First-principles data

At the r2SCAN meta-GGA level, NaCaBiMoO6 (P21) shows a calculated density of 4.73 g/cc, an energy above the convex hull of competing phases of 32 meV per atom and an E$_{coh}$ of 5.05 eV per atom.
At the r²SCAN+rVV10 level, AlInTeO$_{6}$ (P-31c, no. 163) shows a calculated density of 6.15 g/cc, an energy above the convex hull of competing phases of 13 meV per atom and an E$_{coh}$ of 4.93 eV per atom.
At the r2SCAN meta-GGA level, Ir$_{11}$Rh$_{12}$Tb$_{8}$Ba$_{4}$ (P2/m, no. 10) shows a calculated density of 12.81 g/cc, an energy above the convex hull of competing phases of 37 meV per atom and a density of states at the Fermi level of 0.67 per eV per atom.
At the r2SCAN meta-GGA level, MgBi$_{2}$O$_{4}$ (P4$_{2}$/mbc, no. 135) shows a calculated density of 7.43 g/cc, an energy above the convex hull of competing phases of 10 meV per atom and an E$_{coh}$ of 4.28 eV per atom.